Calculated properties

With r2SCAN, we obtain for a Ga atom (neighbours O at 1.82, 1.83, 1.84 and 1.89 Å; nearest metal Ga at 3.04 Å) in In-Ga-Zn oxide (amorphous, 4:2:3 metal atomic ratio) (undefected host, quenched structure no. 4) (remark: not checked against measurements; a learned potential made the glass) an initial-state chemical shift of the Ga 1s binding energy from its mean in the defect-free film of -0.15 eV. Calculations on the aqueous cleavage of the Sn-O bond of Sn(CH3)(OH)2-OSn(OH)2CH3 (a cluster model of a tin-oxo resist) by water (helped by NH3) (hydrolysis in 1 M etchant with 3 extra explicit solvent waters) with r2SCAN-D4/SMD//B3LYP-D4 (remark: this method missed its lab check; includes the metal's uptake of water; the metal may hold too few waters; forms with a further bridge, which can be much lower, were left out) yield a relative Gibbs energy of the pre-reactive complex (25 °C, separated reactants as zero) of -31.6 kJ/mol and a Gibbs energy ΔG of the post-reactive complex relative to the reactants at infinite separation (25 °C) of -20.3 kJ/mol. With HSE06-D3(BJ)//r2SCAN+rVV10, we obtain for the reaction OH* + HCOOH → O2CH* + H2O on methylated a-SiO2 (SiOCH model) with 2.8 Si-CH3 and 1.4 OH per nm² (slab cell with a surface area of 1.45 nm²) (remark: not checked against measurements; one patch of a glass that a learned potential made; the slab may have a lower form) an energy change of reaction from isolated reactants to adsorbed products of -0.26 eV, a reaction energy from the separated reactants to the separated products of 0.09 eV and a by-product desorption energy of 0.34 eV. Calculations on an O atom (bonded to 3 In and 1 Ga; 2.95 Å from the defect) at interstitial H (charge -1; as H on metal; nearest metals Ga at 1.7 Å, In at 2.0 Å, Ga at 2.7 Å, In at 3.3 Å and In at 3.3 Å) in amorphous In-Ga oxide (In:Ga = 1:1) with r2SCAN (remark: not checked against measurements; a learned potential made the glass; usually not the lowest form at this charge; without the cell's charged background, about 0.2 eV higher per unit of positive charge; with the core hole its sign may differ) yield an initial-state chemical shift of the O 1s binding energy from its mean in the defect-free film of -0.12 eV and an O 1s binding energy shift in the initial-state approximation, relative to the same atom without the defect of -0.17 eV. Calculations on gaseous RuClBr2⁺ (triplet, cation of: dibromochlororuthenium) with r2SCAN-D4//ωB97X-D3(BJ) (remark: the singlet is spin-contaminated, so the true gap is probably about twice this; a ground state's spin is unsure) yield a ΔE_elec(singlet − triplet) of 0.38 eV. With r2SCAN+rVV10//rev-vdW-DF2, we obtain for PH3 adsorbed on Si-terminated Mo3Si(110) (remark: the same calculation in rev-vdW-DF2 missed its lab check) a ΔE_ads (negative for stable adsorption) of -1.42 eV. With r2SCAN, we obtain for the (11-20) surface of TaN in P-6m2 (WC-type structure, 16.1 Å slab, with a stepped cut in a cell of 2.88 × 10.17 Å, on one of the slab's two faces, for the Ta atom 1.46 Å below the outermost atom) (remark: r2SCAN probably overstates the clean faces' magnetism) a q_Bader of 2.03 e and a d_min(Ta-N) of 2.129 Å. With LAK on r2SCAN geometries, we obtain for an O atom (bonded to 4 Zn; 3.58 Å from the defect) at interstitial H (charge -1; as H on metal; nearest metals Zn at 1.7 Å, Zn at 1.7 Å, In at 2.6 Å, Zn at 2.8 Å and Zn at 3.0 Å) in amorphous In-Zn oxide (In:Zn = 1:3) (remark: such values missed their lab check; a learned potential made the glass; usually not the lowest form at this charge; includes a lasting rearrangement of the glass) a ¹⁷O quadrupolar coupling constant C_Q of 2.03 MHz. With rev-vdW-DF2, we obtain for HF* on Al-terminated RuAl(100) (remark: some starts fell apart, so it may be short-lived) a F–H bond length in the adsorbate of 0.97 Å. With HSE06 on r2SCAN geometries, we obtain for a Ga atom (bonded to 5 O; 3.11 Å from the defect) at an O vacancy holding one H (charge +1; as H on metal; the missing O was bonded to 3 In and 1 Ga; nearest metals Ga at 1.7 Å, In at 2.2 Å, In at 2.5 Å, Ga at 3.3 Å and In at 3.4 Å) in amorphous In-Ga oxide (In:Ga = 3:1) (remark: such values missed their lab check; a learned potential made the glass; the sign means little, as η is near 1) a nuclear quadrupole coupling constant C_Q of ⁷¹Ga of -13.4 MHz. With HSE06, we obtain for wurtzite AlN with 4.17% Mg and 4.17% Si on the cation sublattice (zero external stress, random alloy modelled by one Al44Mg2Si2N48 SQS, no domain walls) (remark: not checked against measurements) a piezoelectric stress constant e33 of 1.52 C/m², a piezoelectric stress constant e31 of -0.60 C/m², a piezoelectric stress constant e15 of -0.32 C/m² and a piezoelectric stress constant e31,f of a clamped thin film of -1.04 C/m². With scalar-relativistic r2SCAN, we obtain for an isolated pair of neutral H and Se atoms (lowest electronic state found, positive if the Se end is positive) a μ at 1.2 Å separation of -0.63 D.